DFT results

HfZrGe2 (R-3m) by WC -> DOS near EF (about ±0.2 eV) 0.260 states/eV per atom, average Fermi velocity 4.805 10⁵ m/s